Calculated properties

Within r²SCAN+rVV10, a free-standing HfO₂ slab (parent phase: polar orthorhombic Pca21, orientation: (101), cation layers: 8) (polar axis along c, 1 HF adsorbed on each surface per 36 Å² cell) (remark: not checked against measurements) is found to have a mean bond length of F bound to 1 cation (at the polarization's negative face) of 1.92 Å, a mean Bader charge of F bound to 1 cation (at the polarization's negative face) of -0.70 e, a mean bond length of oxygen with 3 cation neighbours on the negatively polarised face of 2.09 angstrom, an average partial charge (Bader) of O with cation coordination number 3 at the negative polar surface of -1.30 e, an avg. OH–cation bond length (OH bound to 1 cation, negative polar face) of 1.92 angstrom and an average Bader charge of OH coordinated to 1 cation on the negatively polarized surface of -0.60 e.
Within r²SCAN+rVV10, a free-standing Hf₀.₅Zr₀.₅O₂ slab (parent phase: polar orthorhombic Pca21, orientation: (011), cation layers: 8) (c as the polar axis, Hf layers alternating with Zr layers, each surface carrying 1 adsorbed HF per 37 Å²) (remark: not checked against measurements; it may have no barrier to the lower form; only metastable) is found to have a mean bond length of F bound to 1 cation (at the polarization's negative face) of 1.91 Å, a mean Bader charge of F bound to 1 cation (at the polarization's negative face) of -0.69 e, a mean bond length of oxygen with 2 cation neighbours on the negatively polarised face of 2.02 angstrom, an average partial charge (Bader) of O with cation coordination number 2 at the negative polar surface of -1.26 e, a mean bond length of oxygen with 3 cation neighbours on the negatively polarised face of 2.09 angstrom and an average partial charge (Bader) of O with cation coordination number 3 at the negative polar surface of -1.30 e.